BiAsS3(001) slab [Pnma, #62], 19.5 Å film by HSE06 => calculated bandgap energy 1.52 eV
V10Co(001) slab [C2/m, #12], 11.1 Å film by HSE06 => calculated bandgap energy 0.00 eV